DFT results

Compound, Symmetry, System, Method, Ionisation energy [eV]
beta-Ba3Y(BO3)3(31-42) slab, -, "top layer Ba (out of Ba3B3O4), then O, a half-occupied layer of O, a half-occupied layer of O, Ba2B3O4 (out of Ba3B3O4) and O, from the bulk band edges", HSE06, 5.74
Y3Ti4O12, Pnma, "(100) surface, ending in 2 O over Y and O, from the bulk band edges", HSE06, 4.07
Sn2TeSe6(40-1) slab, C2/m, "top layer Se, then Sn, from the bulk band edges", r2SCAN+rVV10, 5.59
ZrCuSiAs-type LaMnAsO, P4/nmm, "(102) surface, ending in MnO over As, from the bulk band edges", HSE06, 4.15